According to PBE0-D3(BJ), the gas-phase reaction Al(Me-amd)I2 → Al(CH3)I2 + CH3NCNCH3 (Me-amd: N,N'-dimethylacetamidinate) (remark: the same calculation in ωB97M-V missed its lab check on main-group barriers; the saddle lies below the separated products; a bond opens before this saddle, over an unknown barrier) has an Eyring activation entropy at 298 K and 1 bar (single step) of 8 J/(mol K).
According to DD-PBE0 on HSE06 geometries, copper at a substitutional site in diamond-cubic germanium (at the measured lattice, charge -2, spin 1/2, about Cs symmetry, nucleus: Ge with 4 Ge at 2.44 to 2.46 Å, 6.0 Å from the atom with the most spin) (remark: probably depends on the cell's size; sensitive to the k-mesh; the isotropic part lacks core polarization) has an isotropic hyperfine coupling A$_{iso}$ of the ⁷³Ge nucleus of -4.74 MHz and a uniaxial part (A∥ − A$_{iso}$)/2 of the Ge-73 hyperfine tensor of -1.04 MHz.
According to r2SCAN, a Ga atom (bonded to 4 O; 3.36 Å from the defect) at interstitial H (charge -1; as a hydroxyl; nearest metals Zn at 2.6 Å, Ga at 2.7 Å, In at 2.7 Å, In at 2.7 Å and Zn at 3.1 Å) in amorphous In-Ga-Zn oxide (In:Ga:Zn = 2:1:1) (remark: not checked against measurements; a learned potential made the glass; it may ionize in a larger cell; metals trap two of the electrons, and in HSE06 such forms are almost never as stable as charge +1; without the cell's charged background, about 0.2 eV higher per unit of positive charge; with the core hole its sign may differ) has a ΔE$_B$(Ga 1s, initial state) with respect to the pristine-film Ga average of 0.25 eV and an initial-state Ga 1s core-level binding energy shift relative to the same atom in the defect-free structure of 0.02 eV.
At the HSEsol level, C on O's site next to interstitial Cu in α-quartz SiO2 in P3221 (in its lowest form at each charge) (remark: not checked against measurements) shows a (0/-) CTL above the VBM of 5.26 eV, a ∂(ε(0/-1) − E$_{VBM}$)/∂P of 0 meV/GPa and a linear pressure coefficient of E$_{CBM}$ − ε(0/-1) of 104 meV/GPa.
According to harmonic transition-state theory on optB88-vdW//rev-vdW-DF2, the reaction Mo(PF3)6* → Mo(PF3)5* + PF3* on Mo(110) precovered with 4.6 N per nm² (1.75 nm² cell) (remark: the same calculation in rev-vdW-DF2 missed its lab check on clean surfaces' barriers; the layer rearranges into a higher form than its reference, and a lower one may exist; an adsorbed state may be short-lived; the search may have missed a lower arrangement of the layer; only an estimate, as no saddle converged) has a log10 of the reverse rate constant in s⁻¹ at 300 °C, per site at unit coverages of -20.1.
At the rev-vdW-DF2 level, AlI3 adsorbed on Al/Sc-terminated Al3Sc(111) precovered with 4.3 N(CH3)2 per nm² (1.16 nm² cell) (remark: an adsorbed state may be short-lived) shows a q$_{ads}$ (Bader) of -0.20 e, an adsorption-induced work function change of 0.56 eV and a harmonic ν$_{max}$ of the adsorbate of 375 1/cm.
According to PW6B95-D3(BJ)//ωB97X-D3(BJ), the protolytic elimination of HI from Ti(OH)$_2$I$_2$ + H$_2$O to form Ti(OH)$_3$I in the gas phase (remark: the same calculation in ωB97M-V missed its lab check on activation energies) has an activation enthalpy ΔH‡ at 298 K for the singlet pathway from isolated reactants of 21.8 kJ/mol.
At the r2SCAN-D4//ωB97X-D3(BJ) level, the reactant complex of the gas-phase oxidative addition Ir(MeCp) + HBr → IrH(MeCp)Br (spin multiplicity 3) (remark: not checked against measurements; strong spin-orbit coupling is left out) shows an enthalpy relative to the separated reactants at 298 K of -98.2 kJ/mol.
At the r2SCAN+rVV10 level, the reaction Al-O + NH3 → Al-NH2 + H-O of one molecule with one Al-O bond in amorphous LaAlO3 (at one 1.78 Å bond picked for a low transition state, with the attacked Al bonded to 4 O, and the leaving O to 2 Al and 2 La at angles of 99°, 109° and 136° to the bond, at the transition state) (remark: a learned potential made the glass; other bonds change too) shows an imaginary frequency ω$_i$ of the unstable mode in an otherwise rigid glass of 575 1/cm, an interatomic distance from the attacked Al center to the leaving-group O of 3.10 Å, a d(Al–N) between the attacked atom and the N from the molecule of 1.97 Å, a distance between the attacking molecule's nitrogen and the transferring hydrogen of 1.39 Å and a distance between the leaving-group oxygen and the transferring hydrogen of 1.17 Å.
According to PBEsol at r2SCAN's lattice, S on O's site next to Ti on Hf's site in monoclinic HfO2 in P21/c (charge +4, at a 3-fold site of O, C1 symmetry, local vibrational mode: the highest of 2, mainly a stretch of O-S) (remark: its lab check passed, but had no case like this) has a harmonic frequency of 900 1/cm.
According to HSE06 band edges on the r2SCAN+rVV10 line-up, (0001)-oriented wurtzite-type AlN between Ru(0001) electrodes at zero bias (8 cation planes thick, hcp Ru strained to fit the film, abrupt single-domain model, with 1 N added for each outermost cation at its top interface, polarized toward the top interface) (remark: this method missed its lab check) has a conduction-band offset from the electrode Fermi level (P away from the interface) of 3.23 eV, a Schottky barrier for electrons Φ$_{Bn}$ (P toward the contact) of 3.31 eV, a p-type Schottky barrier with polarisation pointing away from the interface of 2.44 eV and a p-type Schottky barrier with polarisation pointing towards the interface of 2.36 eV.
At the r2SCAN level, a pair made of a fluorine substitutional on nitrogen and a lithium substitutional on gallium in hexagonal gallium(III) nitride (charge 0, atom: N with 3 Ga at 1.88 to 1.90 Å and 1 Li at 1.97 Å, 2.0 Å from the defect) shows a ground-state q$_{Bader}$(N) of -1.66 e and a Bader charge difference Δq of N (defective minus pristine crystal) of -0.05 e.
At the r2SCAN+rVV10 level, the etch step Cl2(g) → Cl (held as an anion, near the surface but with no covalent bond to it) + Cl (on the site's neighbour Si), with the surface's Si-Si parted, and Si-H formed (the first reaction of Cl2 near the Si-Si chain bond of (*Si)(*SiH)2SiH) on (110)-oriented silicon in which every top surface atom carries one H atom (supercell cross-section 1.25 nm²) (remark: the path was followed in a higher electronic state) shows a ZPE correction to ΔE$_{rxn}$ (product relative to separated reactants) of -0.03 eV.
At the PBEsol on r2SCAN+rVV10 geometries level, a free-standing (-111) film of 6 cation layers cut from monoclinic (P21/c) ZrO2 (bare, doped with 1 Ce for Zr per 44 Å² cell, dopants in the middle layers) (remark: not checked against measurements) shows a solution energy per Ce, taking up fluorite CeO$_2$ and giving off monoclinic ZrO$_2$ of 0.762 eV per Ce and a magnitude of the dopant-induced change in the vacuum potential step across the slab of 0.05 eV.
According to binary-encounter-Bethe (BEB) theory on G0W0 levels//ωB97X-D3(BJ), gaseous P(iPr)3 (name: triisopropylphosphine) (remark: this method missed its lab check) has a peak electron-impact TICS of 31.4 Å².
At the ωB97M-V/C-PCM//B3LYP-D4 with no outer waters level, the reaction [NbO(C$_6$H$_5$O$_2$)(OH)$_2$(H$_2$O)] + C$_6$H$_6$O$_2$ ⇌ [Nb(C$_6$H$_4$O$_2$)(C$_6$H$_5$O$_2$)(OH)$_2$(H$_2$O)] + H$_2$O in aqueous solution (ligand, in any protonation state: catecholate) (remark: not checked against measurements, and ωB97M-V/SMD's mean absolute error on binding constants is 9.3 log units) shows a log K value for the reaction at 25 °C of 2.3.
At the HSE06 level, an As atom (bonded to 1 Ga at 2.41 Å, 1 Al at 2.56 Å and 1 In at 2.69 Å; 4.2 Å from the defect's centre; 0.6 Å into the In0.5Ga0.5As from the interface) at an As dangling bond (backed by one As, one Ga and one In) with S in place of the As (charge -2; 1.0 Å into the In0.5Ga0.5As from the interface) in a stack of Al$_2$O$_3$ on the As-terminated (001) face of In$_{0.5}$Ga$_{0.5}$As (remark: one small model of the interface; the alloy is an ordered stand-in; includes a wider rearrangement of the stack) shows an IAO partial charge on As in the ground state of -0.35 e.
At the r2SCAN level, a Zn atom (bonded to 4 O; 3.30 Å from the defect) at an O vacancy holding two H (charge 0; as two H on metals; the missing O was bonded to 1 Ga and 3 Zn; nearest metals Ga at 1.6 Å, Zn at 2.1 Å, Zn at 2.2 Å, Zn at 3.0 Å and Zn at 3.5 Å) in a-Ga-Zn-O (cation ratio Ga:Zn = 1:5) (remark: such values missed their lab check; a learned potential made the glass; includes a lasting rearrangement of the glass) shows a ⁶⁷Zn NMR quadrupolar coupling parameter C_Q of 28.2 MHz and a quadrupolar asymmetry parameter η$_Q$ of 0.82.
According to HSE06 ΔSCF, an O atom (bonded to 2 Si at 1.62 to 1.63 Å with an angle of 143°; 5.2 Å from the defect's centre; 4.5 Å into the amorphous SiO2 from the other interface) at an O vacancy (charge 0; 4.6 Å into the amorphous SiO2 from the interface) in a stack of orthorhombic-phase (100) Hf$_{0.5}$Zr$_{0.5}$O$_2$ on top of a-SiO$_2$ (remark: atoms' shifts narrowly missed their lab check; one small model of the interface; the alloy is an ordered stand-in) has an O 1s CLS vs. the same atom with the defect absent of -0.03 eV.
At the PW6B95-D3(BJ)//ωB97X-D3(BJ) level, the gas-phase reaction IrH(CO)4 + HI → IrI(CO)4 + H2 (remark: the same calculation in ωB97M-V missed its lab check on transition metals' reaction enthalpies) shows a ΔH of reaction at 298 K of -31.4 kJ/mol.
At the harmonic transition-state theory on r2SCAN+rVV10//rev-vdW-DF2 level, the reaction SiH3CH3* → CH3* + SiH3* on Si-terminated CoSi2(111) precovered with 6.3 CH2CHCH2 per nm² (1.12 nm² cell) (remark: the same calculation in rev-vdW-DF2 missed its lab check on clean surfaces' barriers; the barrier may be too high, as the path starts above the reactants' lowest state; a structure isn't fully relaxed; the surface itself rearranges; the layer rearranges into a higher form than its reference, and a lower one may exist; the search may have missed a lower arrangement of the layer; the barrier may be too low, as DFT didn't follow the whole path) shows a log10 of the unblocked reaction probability per gas-surface encounter at 300 °C (no blocking by the layer) of -30.8.
At the rev-vdW-DF2 level, F-covered Ir(100) surface (atomic F adlayer) (cell cross-section 1.19 nm^2) shows a work function Φ at 15.9 nm⁻² of 8.02 eV, a mean Bader partial charge summed over each adsorbate, at 15.9 adsorbates per square nanometer of -0.48 e, a work function Φ at 18.5 nm⁻² of 8.17 eV, a mean Bader partial charge summed over each adsorbate, at 18.5 adsorbates per square nanometer of -0.47 e, a work function Φ at 21.0 nm⁻² of 8.24 eV and a mean Bader partial charge summed over each adsorbate, at 21.0 adsorbates per square nanometer of -0.45 e.
According to transition-state theory on r2SCAN+rVV10, a single Mn adatom on Cu(110) under 1.5% of biaxial tension (remark: not checked against measurements; only a scale, as the barrier is under 3 kT) has a hopping rate per path in the easiest direction at 250 °C of 1.1e+11 s⁻¹ and a hopping rate per path in the easiest direction at 400 °C of 2e+11 s⁻¹.
According to HSE06, a pair made of an aluminum substitutional on silicon and an aluminum substitutional on silicon in 4H-silicon carbide (4H, q=0, S=1, Si (k) / Si (k) pair, ≈Cs symmetry) (remark: the ground state is unsure; probably depends on the cell's size) has a N↑ − N↓ summed over all Al atoms of 0.06 electrons, a N↑ − N↓ summed over all C atoms of 1.91 electrons and a N↑ − N↓ summed over all Si atoms of 0.03 electrons.